Computed values

compound	space group	case	method	remark	result
Cs$_2$NaP	P6$_3$/mmc, #194	in the Rb$_2$NaP lattice	DFT (r2SCAN)	-	bulk modulus 26 GPa
TaVCo2	P21/m	at 4 GPa	DFT-PBEsol	-	density of states within about 0.2 eV of the Fermi level 0.772 states/eV per atom
Cd$_5$S$_4$Se	R3m, #160	(0001)-plane biaxial strain: -1%	DFT (r2SCAN)	-	mean electron mass 0.14 m_e
HfZr$_7$B$_4$N$_4$	Cm, #8	-	DFT (r2SCAN)	-	mean distance from the Zr site to its first shell of neighbours 2.336 Å
CdGa4P4Se	R3m	on the lattice of CdGa4As4Se	hybrid DFT (HSE06)	-	calculated band gap 1.49 eV
PbFI	-	nanosheet	GLLB-SC	doubtful	hole mass (harmonic mean over directions) 0.868 m_e
Fe2Co7Pt3	Cm	-3% biaxial strain in the (001) plane	vdW-DF2	-	net moment 1.47 μB/atom
C$_2$H$_6$N$_4$Se$_2$	P2$_1$/c, #14	-	r²SCAN+D3(BJ)-ATM	-	hole mass (harmonic mean over directions) 1.454 m_e